First-principles data

| Compound | Symmetry | System | Theory | Remark | Result |
|---|---|---|---|---|---|
| ordered Hf0.25Zr0.75S0.75Se1.25 | Cm, #8 | shear strain of +4.5% between the [010] and [100] directions | HSE06+D3 | - | calculated smallest direct gap 1.196 eV; elastic strain energy 1.325 meV atom⁻¹; σ_shear 0.352 GPa |
| Mg2Pb3S3Se2 | R-3m, #166 | - | HSE | - | lowest photon energy hν with α ≥ 10 μm⁻¹ 2.705 eV; R(589 nm) 32.39 %; refractive index at 589 nm 3.641; 589 nm extinction coefficient 0.043; refractive index at 193 nm 1.173; 193 nm extinction coefficient 1.731 |
| Ag2CoI4 | P-42m, #111 | up-up-down spin configuration | rVV10 | - | magnetization M 0.14 Bohr magnetons per atom |
| AgRuNi2C | P4/mmm, #123 | fixed MgRuNi2C cell | r²SCAN | doubtful | magnetization M 0.00 Bohr magnetons per atom |